| Compound | System | Method | Remark | m*$_h$,opt [mₑ] | ħω_p [eV] |
|---|---|---|---|---|---|
| InAlP2 (P-4m2) with Cd on 6.25% of the Al sites (6.8×10²⁰ cm⁻³) | ordered alloy, periodic array of neutral dopants, at the undoped r2SCAN lattice, no spin-orbit coupling | HSE06 on r²SCAN geometries | this method missed its lab check | 0.666 | 1.19 |